DFT results

At the HSE06+D3(BJ) level, an O vacancy near the interface of amorphous Al2O3 on monolayer WSe2 (2.1 Å into the amorphous Al2O3 from interface 1, at a site bonded to 3 Al) (remark: one site in one model; one charge is only metastable; not converged with the cell's size; a lower structure may be missing; this method missed its lab check) shows an E(+2/+1) − E_v, 1L-WSe2 of 2.10 eV, a depth of the (+2/+1) trap level below the conduction band edge of monolayer WSe2 of -0.35 eV, a defect level (+2/+1) above E_V of a-Al2O3 of 4.48 eV and a (+2/+1) charge transition level below the CBM of amorphous Al2O3 of 0.96 eV.